DFT results

monoclinic IrPtGeSi (#6), +3% biaxial (001) strain at constant perpendicular cell length
functional: BLYP
density of states N(E) averaged over approximately EF ± 0.2 eV: 0.192 states/eV per atom

trigonal WReS2Se2 (#156)
functional: rev-vdW-DF2
density of states N(E) averaged over approximately EF ± 0.2 eV: 0.498 states/eV per atom